r2SCAN+rVV10 run on TiCl4 adsorbed on bare rutile SnO2(110), coverage 0.78 per nm², intact (remark: partly dissociated, with a bond stretched by over 18%; at best metastable, as a reacted form is lower in r2SCAN+rVV10) finished: shortest adsorbate–surface Cl–Sn distance = 2.47 angstrom, shortest adsorbate–surface Ti–O distance = 2.04 angstrom, largest change in Ti-Cl bond length on adsorption = 0.447 angstrom